{"formula": "4H-ZnS", "sg": "P63mc", "case": "Co substituting for Zn (site 2 of 2), 1 in 16", "xc": "DFT-HSE06", "theoretical widest gap near the Fermi level [eV]": 3.200, "theoretical gap between filled and empty levels [eV]": 3.200, "net spin moment of the cell [μB]": 3, "largest spin moment on one atom [μB]": 2.579, "measured": "undoped ZnS (4H, P63mc): band gap 3.85 eV"}
{"formula": "Al2PAs", "sg": "R3", "xc": "DFT-r2SCAN", "theoretical widest gap near the Fermi level [eV]": 1.160, "theoretical gap between filled and empty levels [eV]": 1.160}